{"compound": "NiGa7Al24N32", "space_group": "Cm", "method": "DFT-r2SCAN", "remark": "the magnetic order is undecided", "largest atomic magnetic moment [μ_B]": 1.72, "net magnetization [T]": 0.05, "E(lowest non-FM order) − E(FM) [meV per magnetic atom]": 0.0}
{"compound": "NiRh2F9", "space_group": "P321", "method": "DFT-r2SCAN", "largest atomic magnetic moment [μ_B]": 1.74, "net magnetization [T]": 0.23, "absolute value of the spin polarization at E_F [%]": 100, "E(lowest non-FM order) − E(FM) [meV per magnetic atom]": 12}
{"compound": "NbNi2B2", "space_group": "I4/mmm", "method": "DFT-r2SCAN", "remark": "the magnetic order is undecided", "largest atomic magnetic moment [μ_B]": 0.16, "net magnetization [T]": 0.00, "absolute value of the spin polarization at E_F [%]": 0.00, "E(lowest non-FM order) − E(FM) [meV per magnetic atom]": -3}
{"compound": "Co2ZnB", "space_group": "C2/m", "method": "DFT-PBEsol", "largest atomic magnetic moment [μ_B]": 0.54, "net magnetization [T]": 0.00, "absolute value of the spin polarization at E_F [%]": 0.00, "E(lowest non-FM order) − E(FM) [meV per magnetic atom]": -5}